Computed values

DFT-HSE06 run on Sn4SrSeS4 (space group Imm2, orthorhombic) (remark: doubtful: it includes the strain energy of another functional's geometry) finished: mixing energy relative to SrSn4Se5 and SrSn4S5 in the Immm structure = -2.428 meV/atom
DFT-r2SCAN run on Sn4SrSe3S2 (space group Immm, orthorhombic) (remark: doubtful: the cell and its end members may not have kept one structure) finished: mixing energy relative to SrSn4Se5 and SrSn4S5 in the Immm structure = -1.149 meV/atom